Task: estimate the r2SCAN result for orthorhombic Ti₅Si₂Te₂ [Cmce].
Answer: formation energy from the elements -0.78 eV atom⁻¹

Q: What does r2SCAN give for Hf2Ru3Sb2 [R3m]?
A: The ab-plane effective electron mass is 3.2 m₀ and the electron effective mass along c is 2.2 m₀.

Task: estimate the r2SCAN result for the Mössbauer hyperfine parameters of 99Ru in hexagonal Sn₂In₃RuSc₃ [P6̄2m].
Answer: Ru Mössbauer isomer shift with respect to ruthenium metal -0.37 mm/s, quadrupolar coupling constant at the Ru nucleus 0.31 mm/s, Ru-site Vzz 3.98 ×10²¹ V/m² and (Vxx − Vyy)/Vzz at the Ru site 0.00

Task: estimate the r2SCAN result for tetragonal SnAu₃La₂Ge₄ [P4̄m2].
Answer: unscreened plasma frequency 3.94 eV, root-mean-square Fermi velocity 5.65 ×10⁵ m/s, ρλ 20.0 ×10⁻¹⁶ Ω m², minimum unscreened plasma frequency 2.37 eV, ωp,max 4.52 eV and ρλ along the most favorable axis 16.0 ×10⁻¹⁶ Ω m²

Q: What does r2SCAN give for KZr2(AsO4)3 [R-3c]?
A: The elastic stiffness constant C11 is 153 GPa, the elastic stiffness constant C12 is 82.7 GPa, the elastic stiffness constant C13 is 79.2 GPa, the elastic stiffness constant C33 is 131 GPa, the elastic stiffness constant C44 is 51.1 GPa and the elastic stiffness constant C14 is -13.2 GPa.

Q: What does r2SCAN give for K2CdO2 [Pbcn]?
A: The conduction-band density-of-states effective mass is 0.42 m₀, the Nc at 300 K is 6.8e+18 cm⁻³, the E_CB2 − E_CB1 is 1.34 eV, the mh* is 7.3 m₀, the hole DOS effective mass is 12 m₀ and the effective density of states for holes at T = 300 K is 1e+21 cm⁻³.

Task: estimate the r2SCAN result for tetragonal PtScLa [P4/nmm].
Answer: La 5d projected DOS at the Fermi level (states/eV per La atom) 1.39, La 4f projected DOS at the Fermi level (states/eV per La atom) 0.098, Sc 3d projected DOS at the Fermi level (states/eV per Sc atom) 0.90 and Pt 5d projected DOS at the Fermi level (states/eV per Pt atom) 0.16

Q: What does r2SCAN+rVV10 give for trigonal NaCsB₂Br₈ [P3̄]?
A: The formation energy from the elements is -1.04 eV atom⁻¹.

Q: What does r2SCAN give for tetragonal Ta₄Sb [I4/m]?
A: The unscreened Drude plasma energy is 3.11 eV, the lowest unscreened intraband plasma energy over electric-field directions is 2.36 eV, the lowest plasmon frequency is 20.91 eV, the solar energy absorption of an opaque layer is 42 %, the T_lum (film thickness 10 nm) is 17 % and the bandwidth of hyperbolic dispersion is 0.00 eV.

Q: What does r2SCAN give for orthorhombic Au₂Ca₂Ba [Cmc2₁]?
A: The reflectance (λ = 450 nm) is 56 %, the reflectance (λ = 550 nm) is 70 %, the reflectance (λ = 633 nm) is 70 % and the reflectance (λ = 650 nm) is 71 %.

Task: estimate the r2SCAN result for monoclinic Pd₃MoV [C2/m].
Answer: D(EF) 0.81 per eV per atom

Q: What does r2SCAN+U give for monoclinic TiMn₇Ca₅Sr₃O₂₄ [Cm]?
A: The energy above hull (E_hull) is 38 meV atom⁻¹ and the ρ is 4.96 g/cm3.